DFT results

compound & case & functional & remark & result \\
\hline
bare Pt(111) & reaction C5H7O2* + H2O → Hacac + OH* at a full inhibitor layer of acetylacetone (enol) (bound by Hacac → C5H7O2* + ½ H2; 2.4 per nm²), 1.67 nm² cell, gas at 10 Pa & transition-state theory on rev-vdW-DF2//r2SCAN+rVV10 & r2SCAN+rVV10 missed its lab check on layers' densities and losses; a higher saddle may lie on the way & Arrhenius activation energy referenced to the adsorbed state at 250 °C 1.32 eV; common logarithm of the forward reaction rate coefficient (per second, from the adsorbed state) at 250 °C -0.5; log10 of the fraction of impinging molecules that react at 250 °C -13.7 \\
amorphous SiO2 with 4.1 OH per nm² & reaction O-H* + Cu(dmap)2 → O-Cu(dmap)* + Hdmap (Cu(dmap)2 = bis(1-dimethylamino-2-propoxo)copper) at a full inhibitor layer of (dimethylamino)trimethylsilane (bound by SiMe3(NMe2) + H* → SiC3H9* + C2H7N; 2.8 per nm²), 1.45 nm² cell, gas at 10 Pa & transition-state theory on rev-vdW-DF2//r2SCAN+rVV10 & not checked against measurements; crowded by its periodic images; one patch of a glass that a learned potential made; the slab has a lower form; with estimated vibrations & Arrhenius activation energy referenced to the adsorbed state at 250 °C 2.00 eV; common logarithm of the forward reaction rate coefficient (per second, from the adsorbed state) at 250 °C -9.5 \\